2H-WSe₂ (#194), Re substitutional on W (Re(W)) by r2SCAN+rVV10 with HSE06 band edges (remark: such peaks were too low in GaN) => emission peak energy for radiative hole capture in charge state 0 0.86 eV
amorphous SiO2 with 4.1 OH per nm², full inhibitor layer of (dimethylamino)dimethyl(3,3,3-trifluoropropyl)silane (bound by SiMe2(C2H4CF3)(NMe2) + H* → SiC5H10F3* + C2H7N), 1.45 nm² cell, 2.1 molecules per nm² by rev-vdW-DF2//r2SCAN+rVV10 (remark: r2SCAN+rVV10 missed its lab check on layers' densities and losses; one patch of a glass that a learned potential made; the slab has a lower form) => mean energy of reaction per molecule -1.02 eV, ΔE_rxn for re-adsorbing the most weakly bound molecule -1.11 eV
wurtzite CoO(0001) with 5.7 bridging OH per nm² (a model of cobalt's native oxide) versus amorphous Si3N4 with 4.3 NH2 and 4.3 NH per nm², initial uptake of MoF6 with no inhibitor, 10 Pa precursor partial pressure by transition-state theory on optB88-vdW//r2SCAN+rVV10 (no better than guessing on published processes) (remark: r2SCAN+rVV10 missed its lab check on sticking probabilities; first steps on ideal surfaces, not a film's selectivity; one patch of a glass that a learned potential made; the limits are for a further step that takes 1 s or no time; the slab has a lower form; this approach missed its lab check on selectivity; this method nearly closes the oxide's gap; uptake on oxidised Co may be too high) => lower limit of log10 of the uptake rate on oxidised Co over that on Si₃N₄ at 550 °C 1.4, upper limit of log10 of the uptake rate on oxidised Co over that on Si₃N₄ at 550 °C 2.4
amorphous Al2O3 with 7.2 OH per nm², inhibitor layer of butylamine (bound by BuNH2 + OH* → C4H10N* + H2O), 1.11 nm² cell by ωB97M-V//r2SCAN+rVV10 (remark: r2SCAN+rVV10 missed its lab check on layers' densities and losses; one patch of a glass that a learned potential made; some protons have moved; the slab has a lower form) => differential reaction energy per molecule between coverages of 0 and 0.9 nm⁻² -0.03 eV, differential reaction energy per molecule between coverages of 0.9 and 1.8 nm⁻² -0.50 eV, differential reaction energy per molecule between coverages of 1.8 and 2.7 nm⁻² 0.17 eV
reaction W(cyclo[CCHCHCHCHCH])* → W* + cyclo[CCHCHCHCHCH]* on Si-terminated tetragonal WSi2(112) by harmonic transition-state theory on optB88-vdW//rev-vdW-DF2 (remark: the same calculation in rev-vdW-DF2 missed its lab check on barriers; only an estimate, as no saddle converged) => log₁₀ of the forward rate constant kf (s⁻¹) at 200 °C -4.6, log₁₀ of the forward rate constant kf (s⁻¹) at 300 °C -1.3, log₁₀ of the forward rate constant kf (s⁻¹) at 400 °C 0.9, log10 of the backward rate constant in site⁻¹ s⁻¹ at 300 °C and unit coverages 10.3
beta-Si3N4 (P63/m), Al on Si's site, charge 0, spin 1/2, about Cs symmetry, nucleus: N with 3 Si at 1.74 to 1.76 Å, 2.82 Å from the atom with the most spin, mean of 2 alike by HSE06 hybrid DFT => Np↑ − Np↓ in the atom's PAW sphere 0.081 electrons
HfZrO4 (Pc), interstitial H next to interstitial O, polar orthorhombic phase, Hf and Zr in alternate (001) planes, charge -1, at a 3-fold site of O, C1 symmetry, atom: the defect's H, with 1 O and 2 Zr as neighbours by r2SCAN meta-GGA (remark: further local modes may be missing) => highest single-atom vibrational wavenumber with all other atoms frozen 3179 1/cm, ν̃_E (intermediate-stiffness axis, all other atoms fixed) 1077 1/cm, single-atom vibrational frequency in the softest direction with all other atoms frozen 880 1/cm
gaseous SbOF, name: fluorooxoantimony by binary-encounter-Bethe (BEB) theory on Hartree-Fock orbitals with an ωB97M-V threshold (remark: not checked against measurements) => 100 eV total electron ionisation (EI) cross-section 6.07 Å², 200 eV total electron ionisation (EI) cross-section 5.09 Å², 500 eV total electron ionisation (EI) cross-section 3.14 Å², 1000 eV total electron ionisation (EI) cross-section 1.94 Å²
W native oxide, modeled as a-WO₃ with 4.1 OH/nm², bis(tert-butylimido)bis(dimethylamido)molybdenum adsorbed, slab cell with a surface area of 1.46 nm² by transition-state theory on rev-vdW-DF2//r2SCAN+rVV10 (remark: not checked against measurements; one patch of a glass that a learned potential made) => Arrhenius activation energy Ea,des for desorption of the intact molecule, T = 250 °C 1.04 eV, log10 of the rate coefficient for molecular desorption in s⁻¹ at 150 °C 9.4, log10 of the rate coefficient for molecular desorption in s⁻¹ at 250 °C 11.8
amorphous oxide with a metal composition of In:Ga:Zn = 3:1:2, O atom (neighbours Zn at 1.84 Å (which has 3 O), Zn at 1.97 Å (4 O), In at 2.00 Å (4 O); 3.33 Å from the defect) at an O vacancy (charge +1; the missing O was bonded to 1 In, 1 Ga and 2 Zn; nearest metals In at 1.8 Å, Zn at 2.2 Å, Zn at 2.6 Å, Ga at 3.0 Å and Ga at 3.6 Å) by LAK on r2SCAN geometries (remark: a learned potential made the glass; this form is never the stable one in HSE06) => s-like net spin within the atom's PAW radius 0.003 electrons, np↑ − np↓ within the atomic PAW sphere 0.050 electrons
amorphous oxide with a metal composition of In:Ga:Zn = 1:1:2, O atom (bonded to 2 In and 2 Zn; 2.89 Å from the defect) at interstitial H (charge -1; as a hydroxyl; nearest metals Zn at 2.3 Å, Zn at 2.5 Å, Zn at 2.6 Å, In at 2.9 Å and Zn at 2.9 Å) by r2SCAN meta-GGA (remark: such values missed their lab check; a learned potential made the glass; it may ionize in a larger cell; metals trap two of the electrons, and in HSE06 such forms are almost never as stable as charge +1; includes a lasting rearrangement of the glass) => ¹⁷O quadrupolar coupling constant C_Q -2.01 MHz, EFG asymmetry parameter η 0.71
HfO₂, tetragonal, S.G. P42/nmc, cation sites 6.25% Ca and 6.25% Mo, cell and ions relaxed to zero stress, single Hf₂₈Ca₂Mo₂O₆₄ SQS cell by HSE06 hybrid DFT (remark: the same calculation in r2SCAN+rVV10 missed its lab check; the tetragonal cell is distorted, and is tetragonal only on average; the cell is held, and may deform if free) => direction-averaged clamped-strain static permittivity 29.4, minimum principal value of the static relative permittivity tensor at fixed strain 22.8, intermediate principal value of the clamped static dielectric tensor 29.6, highest principal component of the static clamped-strain permittivity 35.9